First-principles data

compound & symmetry & case & functional & result \\
\hline
trigonal Ti2SnPtS8 & No. 156 & -1.6% biaxial strain in the (0001) plane & r²SCAN+rVV10 & energy relative to the unstrained cell 6.544 meV/atom; mean in-plane stress, positive in tension -3.150 GPa \\
tetragonal MnFePd2 & No. 139 & on the lattice of TiFePd2 & GGA-PBEsol & bulk modulus 158 GPa \\
tetragonal MnMo7 & No. 123 & +1.6% biaxial strain in the (100) plane & SevenNet-l3i5 (machine-learned potential) & energy relative to the unstrained cell 4.930 meV/atom; mean in-plane stress, positive in tension 3.111 GPa \\
tetragonal Ti2Rh & No. 139 & - & MS-PBEl & volume 15.3 Å³/atom \\
orthorhombic Fe5Co5PtNi & No. 44 & - & EAM (force field) & lowest optical phonon at the zone centre (negative if imaginary) 96.31 cm⁻¹ \\
D019 WIr3 & No. 194 & +2.25% shear strain between [11-20] and [1-100] & mBEEF & density of states within about 0.2 eV of the Fermi level 0.518 states/eV per atom \\
tetragonal FeIr4In3 & No. 123 & on the lattice of FeIr4Al3 & HSE & elastic constant C44 201.8 GPa; largest spin moment on one atom 3.463 μB \\
B3 BeTe & - & +2.4% uniaxial strain along [110], other dimensions held & GAM & hole mass (harmonic mean over directions) 0.291 m_e; energy relative to the unstrained cell 4.075 meV/atom; uniaxial stress, positive in tension 2.338 GPa \\